Simulation summary

HSE06 run on Ba2SrS3 [#164] finished: computed bandgap energy = 3.2 eV
TASK run on Ba2Mg2P2O [#194] finished: computed bandgap energy = 2.2 eV
HSE06 run on Ti3Mo2Si2C7 [#160], -2.25% biaxial strain in the (0001) plane finished: ΔE vs. the undeformed cell = 15.85 meV per atom, average in-plane stress (σxx + σyy)/2 (tensile > 0) = -9.875 GPa
PET-OMAD-S (machine-learned potential) run on Sc2ZrIn [#123], +2% biaxial strain in the (001) plane (remark: doubtful: it relaxed to a cell whose proportions differ from the given one's by over 8%) finished: atomic volume = 22 A^3/atom
GFN1-xTB (tight binding) run on ordered In0.5Ga0.5As0.5P0.5 [#115], +0.75% uniaxial strain along [001] (remark: without LO-TO splitting) finished: highest optical phonon frequency at Γ = 348 cm^-1
r2SCAN run on Hf2Pd [#140] finished: ρ = 13.14 g/cc, mean nearest-neighbor separation = 2.779 Å, cell parameter a = 6.607 Å, unit-cell edge length c = 5.367 Å, ⟨d⟩ from the Pd site to its 10 NNs = 2.798 Å
HISS run on Ti2Ge [I4/mmm] finished: computed bandgap energy = 0.0 eV
PET-OMat-S (machine-learned potential) run on ordered TcAs1.5P2.5 [#1], on the lattice of Mn2As3P5 (remark: without LO-TO splitting) finished: highest optical phonon frequency at Γ = 499 cm^-1
PBEsol run on cubic perovskite CsMgCl3 [#221] (remark: without LO-TO splitting) finished: highest optical phonon frequency at Γ = 246 cm^-1
SevenNet-0 (machine-learned potential) run on Mo3Si4C7 [#160] finished: atomic volume = 11 A^3/atom
OFR2 run on MoRh2 [#63] finished: DOS near EF (about ±0.2 eV) = 0.730 states/eV per atom
PET-MAD-S 1.6 (machine-learned potential) run on Ga4Al3N5AsP [Cm] finished: formation enthalpy = -0.7 eV atom⁻¹
GFN1-xTB (tight binding) run on ordered AlP0.4As0.6 [#119], at 1.5 GPa finished: atomic volume = 21 A^3/atom
HSE06 run on Cs2YAgBr6 [#225] finished: computed bandgap energy = 4.6 eV
HSE06 run on ordered Ti1.5Hf0.5AlC [#156] finished: elastic tensor component C33 = 290.7 GPa, elastic tensor component C44 = 120.7 GPa, polycrystalline Poisson's ratio ν (Hill average) = 0.174, polycrystalline P-wave velocity = 7.393 km s⁻¹, transverse sound velocity vt of the polycrystalline aggregate = 4.644 km s⁻¹, θD^el = 625.1 K
PBEsol run on Ba2PdSe [R-3m] finished: computed bandgap energy = 0.7 eV